{"compound": "BaCuScSeS₂", "space_group": "#63", "system": "(011) surface, Cu termination above SeS", "method": "DFT (r2SCAN)", "calculated band gap at the surface [eV]": 0.53}
{"compound": "1T-ZrS2", "space_group": "P-3m1", "system": "(0001) surface, ending in S over Zr", "method": "r2SCAN+rVV10", "calculated band gap at the surface [eV]": 1.16}